First-principles data

crystal & space group & method & result \\
\hline
monoclinic SrBi & C2/m, monoclinic & r²SCAN+rVV10 & intraband plasma frequency 2.04 eV; root mean square (RMS) electron velocity on the Fermi surface 5.31 ×10⁵ m/s; λ × ρ$_{0}$ 67.2 ×10⁻¹⁶ Ω m²; plasma frequency along the direction where it is lowest 1.14 eV; max. plasma freq. 2.53 eV; electrical resistivity times electron mean free path (ρ·λ) for transport along the best axis 45.6 ×10⁻¹⁶ Ω m² \\
hexagonal HfVInC & P$\bar{6}$m2, hexagonal & r²SCAN & intraband plasma frequency 2.70 eV; root mean square (RMS) electron velocity on the Fermi surface 3.74 ×10⁵ m/s; λ × ρ$_{0}$ 28.6 ×10⁻¹⁶ Ω m²; plasma frequency along the direction where it is lowest 1.18 eV; max. plasma freq. 3.20 eV; electrical resistivity times electron mean free path (ρ·λ) for transport along the best axis 20.5 ×10⁻¹⁶ Ω m² \\
orthorhombic Ti$_{3}$VZn$_{2}$ & Cmmm, orthorhombic & r²SCAN & intraband plasma frequency 1.84 eV; root mean square (RMS) electron velocity on the Fermi surface 1.96 ×10⁵ m/s; λ × ρ$_{0}$ 30.9 ×10⁻¹⁶ Ω m²; plasma frequency along the direction where it is lowest 1.12 eV; max. plasma freq. 2.15 eV; electrical resistivity times electron mean free path (ρ·λ) for transport along the best axis 23.3 ×10⁻¹⁶ Ω m² \\
tetragonal Ti$_{4}$N$_{3}$ & I4/mmm, tetragonal & r²SCAN & intraband plasma frequency 3.82 eV; root mean square (RMS) electron velocity on the Fermi surface 3.35 ×10⁵ m/s; λ × ρ$_{0}$ 13.2 ×10⁻¹⁶ Ω m²; plasma frequency along the direction where it is lowest 3.42 eV; max. plasma freq. 4.01 eV; electrical resistivity times electron mean free path (ρ·λ) for transport along the best axis 12.0 ×10⁻¹⁶ Ω m² \\
tetragonal Ca$_{2}$RuRhGe$_{2}$ & P$\bar{4}$m2, tetragonal & r²SCAN & intraband plasma frequency 2.70 eV; root mean square (RMS) electron velocity on the Fermi surface 3.30 ×10⁵ m/s; λ × ρ$_{0}$ 23.9 ×10⁻¹⁶ Ω m²; plasma frequency along the direction where it is lowest 1.83 eV; max. plasma freq. 3.04 eV; electrical resistivity times electron mean free path (ρ·λ) for transport along the best axis 19.9 ×10⁻¹⁶ Ω m² \\
hexagonal Sc$_{10}$Ge$_{3}$Si$_{3}$ & P$\bar{6}$2m, hexagonal & r²SCAN & intraband plasma frequency 1.67 eV; root mean square (RMS) electron velocity on the Fermi surface 1.93 ×10⁵ m/s; λ × ρ$_{0}$ 36.6 ×10⁻¹⁶ Ω m²; plasma frequency along the direction where it is lowest 1.54 eV; max. plasma freq. 1.72 eV; electrical resistivity times electron mean free path (ρ·λ) for transport along the best axis 36.4 ×10⁻¹⁶ Ω m² \\
cubic Ba$_{4}$Bi$_{3}$ZnO$_{12}$ & Im$\bar{3}$m, cubic & r²SCAN & intraband plasma frequency 2.66 eV; root mean square (RMS) electron velocity on the Fermi surface 8.13 ×10⁵ m/s; λ × ρ$_{0}$ 56.8 ×10⁻¹⁶ Ω m² \\
orthorhombic Fe$_{3}$Si & Immm, orthorhombic & r²SCAN & intraband plasma frequency 5.42 eV; root mean square (RMS) electron velocity on the Fermi surface 5.07 ×10⁵ m/s; λ × ρ$_{0}$ 10.2 ×10⁻¹⁶ Ω m²; plasma frequency along the direction where it is lowest 5.08 eV; max. plasma freq. 5.60 eV; electrical resistivity times electron mean free path (ρ·λ) for transport along the best axis 8.86 ×10⁻¹⁶ Ω m² \\
trigonal PtCrRhO$_{6}$ & P$\bar{3}$1c, trigonal & r²SCAN & intraband plasma frequency 1.60 eV; root mean square (RMS) electron velocity on the Fermi surface 1.34 ×10⁵ m/s; λ × ρ$_{0}$ 28.7 ×10⁻¹⁶ Ω m²; plasma frequency along the direction where it is lowest 1.08 eV; max. plasma freq. 1.81 eV; electrical resistivity times electron mean free path (ρ·λ) for transport along the best axis 23.5 ×10⁻¹⁶ Ω m² \\
Gd5Sn3 & P63/mcm & r²SCAN & intraband plasma frequency 1.64 eV; root mean square (RMS) electron velocity on the Fermi surface 3.43 ×10⁵ m/s; λ × ρ$_{0}$ 65.9 ×10⁻¹⁶ Ω m²; plasma frequency along the direction where it is lowest 1.00 eV; max. plasma freq. 2.47 eV; electrical resistivity times electron mean free path (ρ·λ) for transport along the best axis 30.7 ×10⁻¹⁶ Ω m² \\
monoclinic Sc$_{8}$Cu$_{2}$Ga & C2/m, monoclinic & r²SCAN & intraband plasma frequency 1.61 eV; root mean square (RMS) electron velocity on the Fermi surface 1.62 ×10⁵ m/s; λ × ρ$_{0}$ 34.0 ×10⁻¹⁶ Ω m²; plasma frequency along the direction where it is lowest 1.16 eV; max. plasma freq. 2.15 eV; electrical resistivity times electron mean free path (ρ·λ) for transport along the best axis 21.9 ×10⁻¹⁶ Ω m² \\
LaMg2AuSn & I4mm & r²SCAN & intraband plasma frequency 3.47 eV; root mean square (RMS) electron velocity on the Fermi surface 5.30 ×10⁵ m/s; λ × ρ$_{0}$ 23.0 ×10⁻¹⁶ Ω m²; plasma frequency along the direction where it is lowest 2.65 eV; max. plasma freq. 3.81 eV; electrical resistivity times electron mean free path (ρ·λ) for transport along the best axis 20.2 ×10⁻¹⁶ Ω m² \\
orthorhombic Sc$_{2}$Zr & Cmcm, orthorhombic & r²SCAN & intraband plasma frequency 2.83 eV; root mean square (RMS) electron velocity on the Fermi surface 2.47 ×10⁵ m/s; λ × ρ$_{0}$ 16.2 ×10⁻¹⁶ Ω m²; plasma frequency along the direction where it is lowest 2.09 eV; max. plasma freq. 3.58 eV; electrical resistivity times electron mean free path (ρ·λ) for transport along the best axis 10.2 ×10⁻¹⁶ Ω m² \\
tetragonal UMn$_{4}$P$_{2}$ & P4$_{2}$/mnm, tetragonal & r²SCAN & intraband plasma frequency 2.10 eV; root mean square (RMS) electron velocity on the Fermi surface 1.89 ×10⁵ m/s; λ × ρ$_{0}$ 23.7 ×10⁻¹⁶ Ω m²; plasma frequency along the direction where it is lowest 1.98 eV; max. plasma freq. 2.15 eV; electrical resistivity times electron mean free path (ρ·λ) for transport along the best axis 22.0 ×10⁻¹⁶ Ω m² \\
tetragonal LaRhAsF & P4/nmm, tetragonal & r²SCAN & intraband plasma frequency 1.89 eV; root mean square (RMS) electron velocity on the Fermi surface 3.17 ×10⁵ m/s; λ × ρ$_{0}$ 46.1 ×10⁻¹⁶ Ω m²; plasma frequency along the direction where it is lowest 1.00 eV; max. plasma freq. 2.21 eV; electrical resistivity times electron mean free path (ρ·λ) for transport along the best axis 34.1 ×10⁻¹⁶ Ω m² \\
tetragonal Y$_{4}$Ag & I4/mmm, tetragonal & r²SCAN & intraband plasma frequency 2.54 eV; root mean square (RMS) electron velocity on the Fermi surface 2.69 ×10⁵ m/s; λ × ρ$_{0}$ 22.5 ×10⁻¹⁶ Ω m²; plasma frequency along the direction where it is lowest 1.44 eV; max. plasma freq. 2.93 eV; electrical resistivity times electron mean free path (ρ·λ) for transport along the best axis 17.1 ×10⁻¹⁶ Ω m² \\
CaFe4Sn6 & I-42m & r²SCAN & intraband plasma frequency 1.64 eV; root mean square (RMS) electron velocity on the Fermi surface 2.04 ×10⁵ m/s; λ × ρ$_{0}$ 40.7 ×10⁻¹⁶ Ω m²; plasma frequency along the direction where it is lowest 1.09 eV; max. plasma freq. 1.85 eV; electrical resistivity times electron mean free path (ρ·λ) for transport along the best axis 32.7 ×10⁻¹⁶ Ω m² \\
SrNiPtGe2 & I-4m2 & r²SCAN & intraband plasma frequency 5.06 eV; root mean square (RMS) electron velocity on the Fermi surface 5.65 ×10⁵ m/s; λ × ρ$_{0}$ 11.2 ×10⁻¹⁶ Ω m²; plasma frequency along the direction where it is lowest 4.86 eV; max. plasma freq. 5.16 eV; electrical resistivity times electron mean free path (ρ·λ) for transport along the best axis 10.1 ×10⁻¹⁶ Ω m² \\
orthorhombic ZrBeCd & Cmcm, orthorhombic & r²SCAN & intraband plasma frequency 3.26 eV; root mean square (RMS) electron velocity on the Fermi surface 4.45 ×10⁵ m/s; λ × ρ$_{0}$ 21.7 ×10⁻¹⁶ Ω m²; plasma frequency along the direction where it is lowest 1.87 eV; max. plasma freq. 4.01 eV; electrical resistivity times electron mean free path (ρ·λ) for transport along the best axis 13.9 ×10⁻¹⁶ Ω m² \\
orthorhombic Ti$_{2}$NbMo$_{3}$ & Cmmm, orthorhombic & r²SCAN & intraband plasma frequency 5.94 eV; root mean square (RMS) electron velocity on the Fermi surface 3.93 ×10⁵ m/s; λ × ρ$_{0}$ 6.16 ×10⁻¹⁶ Ω m²; plasma frequency along the direction where it is lowest 5.39 eV; max. plasma freq. 6.86 eV; electrical resistivity times electron mean free path (ρ·λ) for transport along the best axis 4.71 ×10⁻¹⁶ Ω m² \\
cubic LaRh$_{4}$Bi$_{12}$ & Im$\bar{3}$, cubic & r²SCAN+rVV10 & intraband plasma frequency 2.37 eV; root mean square (RMS) electron velocity on the Fermi surface 3.23 ×10⁵ m/s; λ × ρ$_{0}$ 30.4 ×10⁻¹⁶ Ω m² \\
rhombohedral MnSbS$_{2}$ & R$\bar{3}$m, rhombohedral & r²SCAN & intraband plasma frequency 5.09 eV; root mean square (RMS) electron velocity on the Fermi surface 6.76 ×10⁵ m/s; λ × ρ$_{0}$ 14.5 ×10⁻¹⁶ Ω m²; plasma frequency along the direction where it is lowest 3.83 eV; max. plasma freq. 5.61 eV; electrical resistivity times electron mean free path (ρ·λ) for transport along the best axis 12.6 ×10⁻¹⁶ Ω m² \\
tetragonal LaIrGeN & P4/nmm, tetragonal & r²SCAN & intraband plasma frequency 3.44 eV; root mean square (RMS) electron velocity on the Fermi surface 5.41 ×10⁵ m/s; λ × ρ$_{0}$ 23.0 ×10⁻¹⁶ Ω m²; plasma frequency along the direction where it is lowest 3.36 eV; max. plasma freq. 3.48 eV; electrical resistivity times electron mean free path (ρ·λ) for transport along the best axis 21.9 ×10⁻¹⁶ Ω m² \\
orthorhombic Ti$_{5}$Ga$_{6}$ & Immm, orthorhombic & r²SCAN & intraband plasma frequency 2.01 eV; root mean square (RMS) electron velocity on the Fermi surface 2.18 ×10⁵ m/s; λ × ρ$_{0}$ 28.8 ×10⁻¹⁶ Ω m²; plasma frequency along the direction where it is lowest 1.62 eV; max. plasma freq. 2.55 eV; electrical resistivity times electron mean free path (ρ·λ) for transport along the best axis 17.5 ×10⁻¹⁶ Ω m² \\